Calculated properties

DFT-r2SCAN run on TeO3 in R-3c, (10-10) surface finished: surface energy = 1.43 J m⁻²
DFT-r2SCAN run on PbAs2O6 in P-31m finished: r2SCAN high-frequency relative permittivity = 4.13